1. RbCdBrCl2 [P4/mmm]: r2SCAN+rVV10 cell volume per atom 29.3 Å3/atom
2. TlSmSnBr$_6$ [P312]: r2SCAN+rVV10 ab-plane hole mass 1.7 m_0, c-axis hole effective mass 3.4 m_0
3. TiFe$_6$Si$_5$ [Immm]: DFT (r2SCAN) cell volume per atom 10.5 Å3/atom
4. SrNiCu$_2$Ga$_4$ [R-3m]: DFT (r2SCAN) 4p orbital population per Ga atom (occupied states) 2.5, DOS-weighted average of E − E$_F$ over occupied Ga 4p states -3.50 eV
5. Sr$_3$Ga$_3$Si [C2/m]: DFT (r2SCAN) wavelength at the reflectance minimum 470 nm, reflectivity at the dip 45 %
6. LaPtCuAl$_2$ [P4/nmm]: DFT (r2SCAN) EFG tensor eigenvalue V$_{zz}$ for La 9.46 ×10²¹ V/m², lanthanum electric field gradient (EFG) asymmetry parameter 0.00, magnitude of C$_Q$(La) 47.1 MHz, highest-frequency La NQR line 10.1 MHz, EFG tensor eigenvalue V$_{zz}$ for Cu 1.21 ×10²¹ V/m², copper electric field gradient (EFG) asymmetry parameter 0.00
7. KPbPuBr$_6$ [P4$_2$nm]: r2SCAN+U minimum plutonium–bromine bond distance d$_{min}$ 2.89 Å, minimum lead–bromine bond distance d$_{min}$ 3.02 Å, minimum potassium–bromine bond distance d$_{min}$ 3.20 Å
8. Cs$_3$Ag$_2$PuCl$_9$ [P-3m1]: r2SCAN+rVV10 computed lowest direct bandgap 0.14 eV, computed E$_g$^SOC 0.15 eV